gas-phase reaction CaI2 → CaI + I
functional: CCSD(T)//PBE0-D3(BJ)
remark: not checked against measurements
bond dissociation enthalpy at 298 K: 349.5 kJ/mol

the gas-phase reaction AlMe2(CF3) → AlMe(CF3) + Me
functional: PBE0-D3(BJ)
remark: not checked against measurements
bond dissociation enthalpy at 298 K: 336.0 kJ/mol
reaction entropy at 298 K and 1 bar: 143 J/(mol K)

gas-phase reaction TeF → Te + F
functional: ωB97M-V//PBE0-D3(BJ)
remark: spin-orbit coupling is treated only roughly
bond dissociation enthalpy at 298 K: 344.8 kJ/mol
Gibbs energy of reaction at 298 K and 1 bar: 315 kJ/mol
Gibbs energy of reaction at 500 K and 1 bar: 294 kJ/mol
Gibbs energy of reaction at 700 K and 1 bar: 273 kJ/mol

gas-phase reaction NiMe2(cod) → NiMe(cod) + Me, cod: 1,5-cyclooctadiene
functional: r²SCAN-D4//PBE0-D3(BJ)
bond dissociation enthalpy at 298 K: 199.7 kJ/mol